First-principles data

Within DFT (PBEsol), rhombohedral Cd2HgZn2Te5 (space group R3m, No. 160) (ordered R3m structure with 30% unlike-atom pairs) is found to have a ΔEf of -0.32 eV atom⁻¹.
Within MS0, triclinic C14H4Te12 (space group P-1, No. 2) (remark: doubtful: it includes the strain energy of another functional's geometry) is found to have a ΔEf of 0.67 eV atom⁻¹.
tetragonal La2PtAuGa4Al8 (space group I4/mmm, No. 139) was studied in r²SCAN+rVV10, where its ΔEf equals -0.67 eV atom⁻¹.
Within HSE06 hybrid DFT, Nb3MoRu2 (space group P4/mmm) (remark: doubtful: it includes the strain energy of another functional's geometry) is found to have a ΔEf of -0.36 eV atom⁻¹.
monoclinic W2Te (space group C2/m, No. 12) was studied in DFT-LDA (remark: doubtful: it includes the strain energy of another functional's geometry), where its ΔEf equals 0.34 eV atom⁻¹.
Within r²SCAN+rVV10, tetragonal Ag8Tl (space group I4/mmm, No. 139) is found to have a ΔEf of 0.03 eV atom⁻¹.
Within SevenNet-l3i5 (machine-learned potential), HfTiRhAg3 (space group P4mm) is found to have a ΔEf of -0.23 eV atom⁻¹.
Within PET-OMat-S (machine-learned potential), monoclinic Ru4Ag2CuNi5 (space group Cm, No. 8) (ordered Cm structure with 22% unlike-atom pairs) is found to have a ΔEf of 0.39 eV atom⁻¹.
Within PET-OMat-S (machine-learned potential), orthorhombic MnFe5 (space group Amm2, No. 38) is found to have a ΔEf of 0.04 eV atom⁻¹.
monoclinic Ti2HfTaC2N2 (space group C2/m, No. 12) was studied in SevenNet-0 (machine-learned potential), where its ΔEf equals -1.28 eV atom⁻¹.
Within r2SCAN meta-GGA, Hf3TaCu4 (space group P4/mmm) is found to have a ΔEf of -0.01 eV atom⁻¹.
Within DFT (PBEsol), tetragonal Rb2Sc2Bi2Te (space group I4/mmm, No. 139) is found to have a ΔEf of -0.63 eV atom⁻¹.
Sr4PbO5 (space group I4) was studied in r2SCAN meta-GGA, where its ΔEf equals -2.66 eV atom⁻¹.
orthorhombic Ti2IrAl3 (space group Cmmm, No. 65) was studied in DFT-LDA (remark: doubtful: it includes the strain energy of another functional's geometry), where its ΔEf equals -0.62 eV atom⁻¹.
Within SevenNet-0 (machine-learned potential), NiPd3Au3Al (space group Ama2) (remark: doubtful: it relaxed to a cell whose proportions differ from the given one's by over 8%) is found to have a ΔEf of -0.32 eV atom⁻¹.
orthorhombic Ta3C4 (space group Immm, No. 71) was studied in r2SCAN meta-GGA (remark: doubtful: the cell's symmetry or starting geometry may have kept it from a lower structure), where its ΔEf equals 0.29 eV atom⁻¹.
Pb2ZnHgTe4 (space group P2/m) was studied in GAM (remark: doubtful: it includes the strain energy of another functional's geometry), where its ΔEf equals 0.01 eV atom⁻¹.
Within DFT (PBEsol), tetragonal UNiP2 (space group P4/nmm, No. 129) is found to have a ΔEf of -0.82 eV atom⁻¹.
tetragonal SrCaSe4 (space group P4/nbm, No. 125) was studied in DFT-LDA, where its ΔEf equals -1.38 eV atom⁻¹.
monoclinic Ta2P3 (space group C2/m, No. 12) was studied in r2SCAN meta-GGA, where its ΔEf equals -0.65 eV atom⁻¹.
Within MACE-MPA-0 (machine-learned potential), Ti5Ir6Al (space group Immm) is found to have a ΔEf of -0.91 eV atom⁻¹.
SnSi2C2 (space group R3m) was studied in rev-vdW-DF2, where its ΔEf equals 0.29 eV atom⁻¹.
Within rev-vdW-DF2, monoclinic Mo3VSe4Te4 (space group Pm, No. 6) is found to have a ΔEf of -0.46 eV atom⁻¹.
Within r2SCAN meta-GGA, rhombohedral Mg3Y2O6 (space group R3m, No. 160) is found to have a ΔEf of -3.23 eV atom⁻¹.
Within HSE06 hybrid DFT, rhombohedral NaBe4Sb3 (space group R-3m, No. 166) (remark: doubtful: it includes the strain energy of another functional's geometry) is found to have a ΔEf of 0.07 eV atom⁻¹.
Within PET-OMat-S (machine-learned potential), orthorhombic SrPb4Se4S (space group Immm, No. 71) is found to have a ΔEf of -0.86 eV atom⁻¹.
Ta2Cr3Ru (space group R-3m) was studied in MACE-MPA-0 (machine-learned potential), where its ΔEf equals -0.15 eV atom⁻¹.
tetragonal K2BaIrO4 (space group I-4m2, No. 119) was studied in MACE-MPA-0 (machine-learned potential), where its ΔEf equals -1.67 eV atom⁻¹.
tetragonal Mg2CdZn2Te5 (space group I-4m2, No. 119) was studied in DFT (PBEsol), where its ΔEf equals -0.55 eV atom⁻¹.
Within SevenNet-l3i5 (machine-learned potential), WFe2Pt (space group I-4m2) is found to have a ΔEf of -0.13 eV atom⁻¹.
Pt7AuSn (space group Imm2) was studied in r2SCAN meta-GGA, where its ΔEf equals -0.12 eV atom⁻¹.
monoclinic HfTiCo2B6 (space group C2/m, No. 12) was studied in OFR2 (remark: doubtful: it includes the strain energy of another functional's geometry), where its ΔEf equals -0.73 eV atom⁻¹.